HSE06 + Boltzmann transport with a constant mean free path predicts that Ni$_3$Lu$_2$Si$_5$ in Ibam, #72 (r2SCAN-relaxed structure, c < a < b) (remark: not checked against measurements) has a transverse orbital magnetoresistance Δρ/ρ (averaged over three axes, with field times mean free path at 100 T nm) of 4.3 %, a transverse orbital magnetoresistance Δρ/ρ (averaged over three axes, with field times mean free path at 1000 T nm) of 92 %, a longitudinal orbital magnetoresistance Δρ/ρ (averaged over three axes, with field times mean free path at 100 T nm) of 2.0 % and a longitudinal orbital magnetoresistance Δρ/ρ (averaged over three axes, with field times mean free path at 1000 T nm) of 34 %.